Calculated properties

DFT-r2SCAN run on ordered K0.5Na1.5CrF6 (No. 115) finished: net spin moment = 0.22 μB/atom
DFT (LDA) run on ordered PbS0.5Te0.5 (No. 6) finished: hole effective mass m_h* harmonically averaged over directions = 0.123 mₑ
DFT (LDA) run on RuCo (No. 65) finished: net spin moment = 0.87 μB/atom
TPSS run on L10 NiFe (P4/mmm), +1.5% uniaxial strain along [100], other dimensions held finished: computed bandgap = 0.00 eV
DFT (LDA) run on hexagonal BN (remark: doubtful) finished: hole effective mass m_h* harmonically averaged over directions = 1.108 mₑ
DFT-PBE run on Heusler MnCo2Sb finished: lattice parameter along the a axis = 6.017 angstrom, mass per unit volume = 8.979 g/cm^3, mean NN distance = 2.606 angstrom
DFT-HSE06 run on ordered Cd0.75Hg0.25Se0.75Te0.25 (No. 156) finished: computed bandgap = 0.52 eV
rev-vdW-DF2 run on VWSSe3 (No. 156) finished: formation enthalpy = -0.59 eV atom⁻¹